First-principles data

MgScTiS4 in Imma was studied in PBEsol+DMFT, where its largest lasting moment of a d shell in the paramagnet equals 0.885 μB and its largest instantaneous moment of a d shell equals 1.521 μB.
the La₂Sc₂BiSb (100) surface in I4mm (9.0 Å film) was studied in DFT (r2SCAN), where its surface energy equals 1.0 J/m².
Within DFT (r2SCAN), Sr₂Pd₃ZnAl₂Ga₂ in I2₁2₁2₁ is found to have a density of states within about 0.4 eV of the Fermi level of 0.501 states/eV per atom and an energy of mixing from Sr2Pd3ZnGa4 and Sr2Pd3ZnAl4 in the P-4m2 structure of 0.884 meV/atom.
Within hybrid DFT (HSE06), a (112̄0)-oriented film of GdCuO₂ (about 7 Å thick (on the ordered crystal's own axes), with La for the outermost Gd) is found to have an ionization energy of 4.0 eV.
the Fe₄Co (010) surface in Fmmm (7.9 Å film) was studied in MEAM (force field), where its surface energy equals 2.3 J/m².
the LaScO₃ (001) surface in P2₁/m (19.2 Å film) was studied in DFT-PBEsol, where its ionization energy equals 5.3 eV.
Within r2SCAN+D3(BJ), the HfZr₃NbN₅ (110) surface in I4mm (9.0 Å film) (remark: doubtful: the cells may differ in a second way, such as a distortion that only some of them made, so their differences needn't come from the stated change) is found to have a surface energy of 1.9 J/m².
the CaMgIn (001) surface in P4/nmm (16.4 Å film) was studied in DFT-PBEsol, where its work function equals 2.9 eV.
CuAuAl2Se4 in I-4 was studied in DFT (r2SCAN) (remark: doubtful: the cell and its end members may not have kept one structure), where its energy of mixing from CuAlSe2 and AuAlSe2 in the I-42d structure equals 2.374 meV/atom.
SrLaAgSe₃ in P2₁/m was studied in DFT-PBEsol, where its volume equals 26 Å³ per atom.
Within optB88-vdW, the Rh₂Zn₄GeSi (112̄0) surface in P6̄m2 (10.2 Å film) (remark: doubtful: it includes the strain energy of another functional's geometry) is found to have a surface energy of 1.3 J/m².
Within hybrid DFT (HSE06), a (0001)-oriented film of Ir₃Rh (about 11 Å thick) is found to have a density of states within about 0.2 eV of the Fermi level of 0.805 states/eV per atom.
Within HISS, Hf4ZrC5 in I4/m is found to have a density of states within about 0.2 eV of the Fermi level of 0.087 states/eV per atom.
Within hybrid DFT (HSE06), the NaAcTe₂ (112̄0) surface in R3̄m (9.4 Å film) is found to have a surface energy of 0.5 J/m².
Within DFT-PBEsol, Na₂LaSbTe₂S₂ in P2/m is found to have an electron effective mass of 0.21 electron masses.
the HfWS₄ (001) surface in P2₁ (11.7 Å film) was studied in TASK (remark: doubtful), where its work function equals 4.5 eV.
Within SevenNet-0 (machine-learned potential), a neutral Ta antisite on the Co site (TaCo) in TaRhCoZn in F4̄3m (32-atom cell, from the pure elements) is found to have a formation energy of 0.7 eV.
the La₂Pd₂Au₃ (001) surface in C2/m (20.1 Å film) was studied in hybrid DFT (HSE06) (remark: doubtful: it includes the strain energy of another functional's geometry), where its surface energy equals 1.1 J/m².
Within hybrid DFT (HSE06), the (010) surface of AuGaTe3 in P-1 (6.4 Å film) is found to have an electron affinity of 4.1 eV.
Within DFT (r2SCAN), Sr₂TiNbB₈ in Immm is found to have a mean distance from Ti to its 12 nearest neighbours of 2.416 Å.
Within rev-vdW-DF2, CdHgV₂O₆ in P1 (remark: doubtful: the cell and its end members may not have kept one structure) is found to have an energy of mixing from HgVO3 and CdVO3 in the P-1 structure of -35.92 meV/atom.
Within DFT-PBEsol, substitutional Zr on the Sc site (ZrSc) in LaScP in I4/mmm (25% Zr) is found to have a density of states within about 0.4 eV of the Fermi level of 1.169 states/eV per atom.
Within hybrid DFT (HSE06), Ba₃Ti₂PbO₉ in P3̄m1 is found to have a calculated widest gap near the Fermi level of 3.492 eV and a calculated gap between filled and empty levels of 3.492 eV.
The (11-20) surface of CoAgCu2 in R3m (5.2 Å film) was studied in DFT (r2SCAN), where its work function equals 4.3 eV.